According to rev-vdW-DF2, SiIN(C(CH3)(NCH3))(CH3) adsorbed on Ni/Si-terminated NiSi(010) (axes b < a < c) has an adsorbate net charge from Bader charge analysis of -1.21 e, a work function change upon adsorption at one adsorbate per 1.16 nm² of -0.38 eV and a highest harmonic vibrational frequency of the adsorbate of 3008 cm^-1.